Calculated properties

When neutral Sc on the Y site (site 1 of 2) in orthorhombic Y3Sc5N8 [Pmm2] (supercell of 32 atoms) is calculated with DFT (PBEsol), the mean outward relaxation of the nearest neighbours around the defect is -0.065 Å and the maximum displacement of a host atom from its unrelaxed position is 0.070 Å.
When a neutral P-on-Ga antisite in InGaP2 [P3m1] (36-atom cell) is calculated with DFT (PBE), the mean outward relaxation of the nearest neighbours around the defect is 0.005 Å and the maximum displacement of a host atom from its unrelaxed position is 0.170 Å.
When a neutral vacancy on the In sublattice (site 3 of 4) in rhombohedral ordered InAl0.75Ga0.25Se3 [R3] (supercell of 40 atoms) is calculated with DFT (PBE), the mean outward relaxation of the nearest neighbours around the defect is -0.133 Å and the maximum displacement of a host atom from its unrelaxed position is 0.274 Å.
We ran DFT (PBEsol) on a neutral vacancy on the Au sublattice in L12 AuCu3 (supercell of 32 atoms) and found that its mean outward relaxation of the nearest neighbours around the defect is -0.070 Å and its maximum displacement of a host atom from its unrelaxed position is 0.070 Å.
We ran PBE+D3(BJ) on a neutral vacancy on the Se sublattice (site 3 of 3) in trigonal ordered Sn0.5Ge0.5S0.5Se1.5 [P3m1] (supercell of 24 atoms) and found that its mean outward relaxation of the nearest neighbours around the defect is 0.141 Å and its maximum displacement of a host atom from its unrelaxed position is 0.143 Å.
We ran DFT (PBEsol) on a neutral vacancy on the Al sublattice (site 3 of 3) in monoclinic Ga4Al3Sb7 [Cm] (supercell of 42 atoms) and found that its mean outward relaxation of the nearest neighbours around the defect is -0.340 Å and its maximum displacement of a host atom from its unrelaxed position is 0.400 Å.
We ran DFT-LDA on a neutral vacancy on the N sublattice (site 6 of 16) in triclinic ordered Si2.25Ge0.75N4 [P1] (supercell of 28 atoms) and found that its mean outward relaxation of the nearest neighbours around the defect is -0.084 Å and its maximum displacement of a host atom from its unrelaxed position is 0.379 Å.
We ran PBE+D3(BJ) on a neutral In-on-S antisite (site 1 of 2) in In4TeSeS2 [P3m1] (32-atom cell) and found that its mean outward relaxation of the nearest neighbours around the defect is 0.040 Å and its maximum displacement of a host atom from its unrelaxed position is 0.079 Å.
When neutral Al on the Ir site in B2 AlIr (supercell of 32 atoms) is calculated with r2SCAN meta-GGA, the mean outward relaxation of the nearest neighbours around the defect is 0.043 Å and the maximum displacement of a host atom from its unrelaxed position is 0.050 Å.
We ran DFT (PBEsol) on neutral Al on the Sb site in trigonal InAlNSb [P3m1] (supercell of 36 atoms) and found that its mean outward relaxation of the nearest neighbours around the defect is -0.105 Å and its maximum displacement of a host atom from its unrelaxed position is 0.217 Å.
We ran DFT (PBEsol) on a neutral vacancy on the Li sublattice (next to 4 Ag and 4 Li) in cubic Li2AgAl [F-43m] (supercell of 32 atoms) and found that its mean outward relaxation of the nearest neighbours around the defect is -0.121 Å and its maximum displacement of a host atom from its unrelaxed position is 0.224 Å.
When a neutral Cd-on-Zn antisite in Cd3ZnTe4 [P3m1] (32-atom cell) is calculated with DFT (PBE), the mean outward relaxation of the nearest neighbours around the defect is 0.124 Å and the maximum displacement of a host atom from its unrelaxed position is 0.140 Å.
We ran DFT (PBEsol) on a neutral vacancy on the Zn sublattice in rhombohedral ordered ZnGa0.5Al1.5O4 [R-3m] (supercell of 28 atoms) and found that its mean outward relaxation of the nearest neighbours around the defect is 0.086 Å and its maximum displacement of a host atom from its unrelaxed position is 0.109 Å.
When a neutral vacancy on the Ge sublattice (site 1 of 2) in trigonal ScGe2SbTe5 [P3m1] (supercell of 36 atoms) is calculated with rev-vdW-DF2, the mean outward relaxation of the nearest neighbours around the defect is -0.047 Å and the maximum displacement of a host atom from its unrelaxed position is 0.347 Å.
We ran DFT (PBE) on a neutral Hf vacancy in HfZr2N3 [P-3m1] (36-atom cell) and found that its mean outward relaxation of the nearest neighbours around the defect is 0.116 Å and its maximum displacement of a host atom from its unrelaxed position is 0.117 Å.
When a neutral vacancy on the Ga sublattice (site 1 of 2) in trigonal InGa2As3 [P3m1] (supercell of 24 atoms) is calculated with DFT (PBE), the mean outward relaxation of the nearest neighbours around the defect is -0.186 Å and the maximum displacement of a host atom from its unrelaxed position is 0.282 Å.
When a neutral vacancy on the Hf sublattice in monoclinic ordered Hf0.25Zr0.25Ti0.5N [C2/m] (supercell of 32 atoms) is calculated with r2SCAN meta-GGA, the mean outward relaxation of the nearest neighbours around the defect is 0.080 Å and the maximum displacement of a host atom from its unrelaxed position is 0.162 Å.
When a neutral Sc vacancy in ScTaB4 [Pmmm] (24-atom cell) is calculated with DFT (PBEsol), the mean outward relaxation of the nearest neighbours around the defect is -0.015 Å and the maximum displacement of a host atom from its unrelaxed position is 0.030 Å.
We ran DFT (PBEsol) on a neutral Si vacancy in epsilon-FeSi [P213] (32-atom cell) and found that its mean outward relaxation of the nearest neighbours around the defect is -0.036 Å and its maximum displacement of a host atom from its unrelaxed position is 0.088 Å.
We ran DFT (PBEsol) on a neutral vacancy on the As sublattice in orthorhombic RuAsP [Pmn2_1] (supercell of 24 atoms) and found that its mean outward relaxation of the nearest neighbours around the defect is 0.152 Å and its maximum displacement of a host atom from its unrelaxed position is 0.304 Å.
When a neutral vacancy on the Si sublattice in natisite-type Li2TiSiO5 (supercell of 36 atoms) is calculated with DFT (PBEsol), the mean outward relaxation of the nearest neighbours around the defect is -0.211 Å and the maximum displacement of a host atom from its unrelaxed position is 0.394 Å.
We ran r2SCAN meta-GGA on neutral As on the Ga site in monoclinic GaB2As3 [Cm] (supercell of 30 atoms) and found that its mean outward relaxation of the nearest neighbours around the defect is 0.136 Å and its maximum displacement of a host atom from its unrelaxed position is 0.201 Å.
When a neutral vacancy on the Li sublattice (site 2 of 3) in tetragonal Li6SiWS8 [P-42m] (supercell of 32 atoms) is calculated with DFT (PBE), the mean outward relaxation of the nearest neighbours around the defect is -0.030 Å and the maximum displacement of a host atom from its unrelaxed position is 0.069 Å.
We ran DFT (PBEsol) on a neutral vacancy on the vanadium sublattice in monoclinic MgV2O6 [C2/m] (supercell of 27 atoms) and found that its mean outward relaxation of the nearest neighbours around the defect is -0.047 Å and its maximum displacement of a host atom from its unrelaxed position is 0.847 Å.